amorphous HfO2 film surface with an areal OH density of 6.7/nm², reaction O-[C4H12NSi]* + MoCl5 → O-MoCl4* + [C4H12NSi]Cl at a full inhibitor layer of bis(dimethylamino)dimethylsilane (bound by SiMe2(NMe2)2 + H* → SiC4H12N* + C2H7N; 1.7 per nm²), less one molecule per cell,, lateral cell area 1.19 nm², under 10 Pa of gas
functional: transition-state theory on rev-vdW-DF2//r2SCAN+rVV10
remark: not checked against measurements; its electronic state is in doubt; one patch of a glass that a learned potential made; with estimated vibrations
log10 of the first-order rate constant for reaction of the adsorbed species, in s⁻¹, at 400 °C: 7.1

clean (110) surface of tungsten, reaction [C8H20NSi]* + HfCl4 → Cl* + [C8H20NSi]HfCl3* at a full inhibitor layer of (tert-butyl)(dimethylamino)dimethylsilane (bound by SiMe2(tBu)(NMe2) → SiC8H20N* + ½ H2; 2.0 per nm²), lateral cell area 1.48 nm², under 10 Pa of gas
functional: transition-state theory on rev-vdW-DF2//r2SCAN+rVV10
remark: not checked against measurements; an unconfirmed saddle; with estimated vibrations
log10 of the first-order rate constant for reaction of the adsorbed species, in s⁻¹, at 250 °C: -0.3

bare Ru(0001), reaction [C4H9S]* + Ta(NtBu)(NMe2)3 → NMe2* + [C4H9S]Ta(NtBu)(NMe2)2 (Ta(NtBu)(NMe2)3 = (tert-butylimido)tris(dimethylamido)tantalum) at a full inhibitor layer of butanethiol (bound by BuSH → C4H9S* + ½ H2; 5.7 per nm²), 1.57 nm² cell, gas at 10 Pa
functional: transition-state theory on optB88-vdW//r2SCAN+rVV10
remark: not checked against measurements; a surface atom is drawn up, over an unknown barrier; from a constrained structure, not a true saddle; with estimated vibrations
log10 of the first-order rate constant for reaction of the adsorbed species, in s⁻¹, at 250 °C: -74.1

clean (111) surface of copper, reaction Ru(EtCp)2 → Ru(EtCp)* + EtCp* (Ru(EtCp)2 = bis(ethylcyclopentadienyl)ruthenium) at a full inhibitor layer of p-toluidine (bound by toluidine → C7H8N* + ½ H2; 4.0 per nm²), lateral cell area 1.48 nm², under 10 Pa of gas
functional: transition-state theory on optB88-vdW//r2SCAN+rVV10
remark: not checked against measurements; a surface atom is drawn up, over an unknown barrier; from a constrained structure, not a true saddle; the inhibitors move aside, over an unknown barrier; with estimated vibrations
log10 of the first-order rate constant for reaction of the adsorbed species, in s⁻¹, at 250 °C: -21.7

clean TiN (100) facet, reaction [C6H6N]* + ZrCp(NMe2)3 → NMe2* + [C6H6N]Zr(C5H5)(NMe2)2 (ZrCp(NMe2)3 = (cyclopentadienyl)tris(dimethylamido)zirconium) at a full inhibitor layer of aniline (bound by aniline → C6H6N* + ½ H2; 4.5 per nm²), lateral cell area 1.78 nm², under 10 Pa of gas
functional: transition-state theory on rev-vdW-DF2//r2SCAN+rVV10
remark: not checked against measurements; from a constrained structure, not a true saddle; its electronic state is in doubt; with estimated vibrations
log10 of the first-order rate constant for reaction of the adsorbed species, in s⁻¹, at 250 °C: -48.4

amorphous SiO2 film surface with an areal OH density of 4.1/nm², reaction O-[C6H15Si]* + Ru(EtCp)2 → O-Ru(EtCp)* + [C6H15Si]EtCp (Ru(EtCp)2 = bis(ethylcyclopentadienyl)ruthenium) at a full inhibitor layer of (tert-butyl)(dimethylamino)dimethylsilane (bound by SiMe2(tBu)(NMe2) + H* → SiC6H15* + C2H7N; 2.1 per nm²), lateral cell area 1.45 nm², under 10 Pa of gas
functional: transition-state theory on HSE06-D3(BJ)//r2SCAN+rVV10
remark: not checked against measurements; from a constrained structure, not a true saddle; one patch of a glass that a learned potential made; the slab has a lower form; with estimated vibrations
log10 of the first-order rate constant for reaction of the adsorbed species, in s⁻¹, at 250 °C: -51.4

amorphous Al2O3 film surface with an areal OH density of 7.2/nm², reaction O-H* + GaCl3 → O-GaCl2* + HCl at a full inhibitor layer of aniline (bound by aniline + OH* → C6H6N* + H2O; 4.5 per nm²), lateral cell area 1.11 nm², under 10 Pa of gas
functional: transition-state theory on ωB97M-V//r2SCAN+rVV10
remark: not checked against measurements; from a constrained structure, not a true saddle; one patch of a glass that a learned potential made; the slab has a lower form; the top may be a constrained point on the way into the layer; with estimated vibrations
log10 of the first-order rate constant for reaction of the adsorbed species, in s⁻¹, at 250 °C: 0.9
log10 kr (reverse reaction, kr in s⁻¹) at 250 °C: 1.5
log10 of the fraction of impinging molecules that react at 250 °C: -13.5